{"formula": "breithauptite (NiSb)", "sg": "P63/mmc", "xc": "r²SCAN", "a [Å]": 3.933, "lattice parameter c [Å]": 5.113, "experiment": "a = 3.94, c = 5.14 Å (NiAs type)"}